* luzonite AlAs$_4$Ga$_3$ (No. 215), vanadium at the gallium position, an ordered alloy, with the pure elements as reservoirs: rev-vdW-DF2 with HSE06 band edges (remark: not checked against measurements) formation energy with Fermi level in mid gap 1.32 eV, most stable charge with Fermi level in mid gap 0.00 e
* Al$_2$AsSb (No. 115), interstitial zinc (Zn$_{\mathrm{i}}$), an ordered alloy, with the pure elements as reservoirs: HSE (remark: a lower state may be missing; not checked against measurements) formation energy with Fermi level in mid gap 1.70 eV, most stable charge with Fermi level in mid gap 1 e, formation energy with Fermi level at valence band top (charge +2) 0.63 eV, formation energy with Fermi level at valence band top (charge +1) 1.03 eV, formation energy with Fermi level at valence band top (charge 0) 1.91 eV
* Al$_3$GaP$_4$ (No. 215), interstitial hydrogen (H$_{\mathrm{i}}$), an ordered alloy, with the pure elements as reservoirs: HSE (remark: a lower state may be missing; not checked against measurements) formation energy with Fermi level in mid gap 1.26 eV, most stable charge with Fermi level in mid gap 1 e, formation energy with Fermi level at valence band top (charge +1) 0.11 eV, formation energy with Fermi level at valence band top (charge -1) 2.83 eV
* Al$_3$As$_4$In (No. 215), interstitial sodium (Na$_{\mathrm{i}}$), an ordered alloy, with the pure elements as reservoirs: r2SCAN with HSE06 band edges (remark: a lower state may be missing; not checked against measurements) formation energy with Fermi level in mid gap 0.58 eV, most stable charge with Fermi level in mid gap 1 e
* AlAs$_8$Ga$_7$ (No. 216), strontium at the aluminum position (Sr$_{\mathrm{Al}}$), an ordered alloy, with the pure elements as reservoirs: r2SCAN with HSE06 band edges (remark: not converged with the cell's size; not checked against measurements) formation energy with Fermi level in mid gap 1.52 eV, most stable charge with Fermi level in mid gap -1 e
* HfZrO$_4$ (HZO) (No. 4), interstitial potassium (K$_{\mathrm{i}}$), an ordered alloy, with the pure elements as reservoirs: r2SCAN with HSE06 band edges (remark: a lower state may be missing; not checked against measurements) formation energy with Fermi level in mid gap 5.49 eV, most stable charge with Fermi level in mid gap 1 e
* A-type lanthana, beryllium at the lanthanum position (Be$_{\mathrm{La}}$), with the pure elements as reservoirs: HSE (remark: a hybrid suits this metal reservoir poorly; not checked against measurements) formation energy with Fermi level in mid gap 4.05 eV, most stable charge with Fermi level in mid gap -1 e, formation energy with Fermi level at valence band top (charge +3) 2.42 eV, formation energy with Fermi level at valence band top (charge +2) 2.90 eV, formation energy with Fermi level at valence band top (charge +1) 3.83 eV, formation energy with Fermi level at valence band top (charge -1) 6.66 eV
* magnesium aluminate spinel, ruthenium at the magnesium position (Ru$_{\mathrm{Mg}}$), with the pure elements as reservoirs: r2SCAN with HSE06 band edges (remark: not checked against measurements) formation energy with Fermi level in mid gap 7.60 eV, most stable charge with Fermi level in mid gap 1 e
* rhombohedral bismuth telluride (No. 166), lithium at the bismuth position (Li$_{\mathrm{Bi}}$), with the pure elements as reservoirs: rev-vdW-DF2 with HSE06 band edges (remark: not checked against measurements) formation energy with Fermi level in mid gap -0.57 eV, most stable charge with Fermi level in mid gap -2 e
* MgSe$_8$Zn$_7$ (No. 216), interstitial oxygen (O$_{\mathrm{i}}$), an ordered alloy, with the pure elements as reservoirs: rev-vdW-DF2 with HSE06 band edges (remark: a lower state may be missing; not checked against measurements) formation energy with Fermi level in mid gap -0.32 eV, most stable charge with Fermi level in mid gap 0.00 e
* stibnite antimony sulfide (No. 62), bismuth at the antimony position (Bi$_{\mathrm{Sb}}$), on the 4c site with 6 S neighbours at a mean 2.84 Å, with the pure elements as reservoirs: rev-vdW-DF2 with HSE06 band edges (remark: a lower state may be missing; not checked against measurements) formation energy with Fermi level in mid gap -0.27 eV, most stable charge with Fermi level in mid gap 0.00 e
* BiSbTe$_3$ (No. 10), barium at the antimony position (Ba$_{\mathrm{Sb}}$), an ordered alloy, with the pure elements as reservoirs: rev-vdW-DF2 with HSE06 band edges (remark: an unsure finite-size correction; not checked against measurements) formation energy with Fermi level in mid gap -2.70 eV, most stable charge with Fermi level in mid gap -1 e
* wurtzite BeO (P63mc), Ag on Be's site, with the pure elements as reservoirs: r2SCAN with HSE06 band edges (remark: not converged with the cell's size; not checked against measurements) formation energy with Fermi level in mid gap 8.03 eV, most stable charge with Fermi level in mid gap -1 e
* rhombohedral bismuth(III) selenide, hydrogen at the selenium position (H$_{\mathrm{Se}}$), on the 6c site with 3 Bi neighbours at a mean 2.85 Å, with the pure elements as reservoirs: rev-vdW-DF2 with HSE06 band edges (remark: not checked against measurements) formation energy with Fermi level in mid gap 1.67 eV, most stable charge with Fermi level in mid gap 1 e
* AlGaSb$_2$ (No. 115), interstitial manganese (Mn$_{\mathrm{i}}$), an ordered alloy, with the pure elements as reservoirs: HSE (remark: a lower state may be missing; a hybrid suits this metal reservoir poorly; not checked against measurements) formation energy with Fermi level in mid gap 1.03 eV, most stable charge with Fermi level in mid gap 2 e, formation energy with Fermi level at valence band top (charge +2) -0.07 eV, formation energy with Fermi level at valence band top (charge +1) 0.56 eV
* cubic boron arsenide (No. 216), manganese at the boron position (Mn$_{\mathrm{B}}$), with the pure elements as reservoirs: rev-vdW-DF2 with HSE06 band edges (remark: not checked against measurements) formation energy with Fermi level in mid gap 2.77 eV, most stable charge with Fermi level in mid gap 0.00 e
* argutite (germania), manganese at the germanium position (Mn$_{\mathrm{Ge}}$), with the pure elements as reservoirs: r2SCAN with HSE06 band edges (remark: not checked against measurements) formation energy with Fermi level in mid gap -0.70 eV, most stable charge with Fermi level in mid gap 0.00 e
* MgSe$_2$Zn (No. 115), calcium at the zinc position (Ca$_{\mathrm{Zn}}$), an ordered alloy, with the pure elements as reservoirs: rev-vdW-DF2 with HSE06 band edges (remark: not converged with the cell's size; not checked against measurements) formation energy with Fermi level in mid gap -1.72 eV, most stable charge with Fermi level in mid gap 0.00 e
* ζ-niobium(V) oxide, copper at the niobium position (Cu$_{\mathrm{Nb}}$), with the pure elements as reservoirs: r2SCAN with HSE06 band edges (remark: not checked against measurements) formation energy with Fermi level in mid gap 10.09 eV, most stable charge with Fermi level in mid gap -2 e
* Pb2ZrTiO6 (R3m), Bi on Ti's site, with the pure elements as reservoirs: rev-vdW-DF2 with HSE06 band edges (remark: not checked against measurements) formation energy with Fermi level in mid gap 7.00 eV, most stable charge with Fermi level in mid gap -1 e
* zinc-blende InSb (F-43m), Ir on In's site, with the pure elements as reservoirs: HSE (remark: an unsure finite-size correction; a hybrid suits this metal reservoir poorly; not checked against measurements) formation energy with Fermi level in mid gap 1.91 eV, most stable charge with Fermi level in mid gap 0.00 e, formation energy with Fermi level at valence band top (charge +1) 1.79 eV, formation energy with Fermi level at valence band top (charge 0) 1.91 eV
* Al$_8$As$_7$Sb (No. 216), potassium at the aluminum position (K$_{\mathrm{Al}}$), an ordered alloy, on the 16e site with 4 As neighbours at a mean 2.48 Å, with the pure elements as reservoirs: HSE (remark: not checked against measurements) formation energy with Fermi level in mid gap 3.38 eV, most stable charge with Fermi level in mid gap -1 e, formation energy with Fermi level at valence band top (charge 0) 3.64 eV, formation energy with Fermi level at valence band top (charge -1) 4.21 eV, formation energy with Fermi level at valence band top (charge -2) 5.39 eV
* HfSiO4 (I41/amd), Be on Hf's site, with the pure elements as reservoirs: r2SCAN with HSE06 band edges (remark: not checked against measurements) formation energy with Fermi level in mid gap 6.68 eV, most stable charge with Fermi level in mid gap -2 e
* zinc-blende ZnS (No. 216), bromine at the sulfur position (Br$_{\mathrm{S}}$), with the pure elements as reservoirs: rev-vdW-DF2 with HSE06 band edges (remark: not checked against measurements) formation energy with Fermi level in mid gap 0.74 eV, most stable charge with Fermi level in mid gap 1 e